Simulation summary

Compound	Symmetry	Theory	Remark	Formation enthalpy [eV per atom]
MgAg2TiSe4	I-4	PBEsol	-	-0.7
CdLiRb$_{2}$F$_{6}$	Fm$\bar{3}$m, #225	PBEsol	-	-2.4
Ga$_{3}$AlNi$_{8}$Ti$_{2}$Sc$_{2}$	Cm, #8	HSE06	doubtful: it includes the strain energy of another functional's geometry	-0.6
Ni$_{6}$Au$_{4}$PdMn	Pmm2, #25	BEEF-vdW	doubtful: it includes the strain energy of another functional's geometry	0.1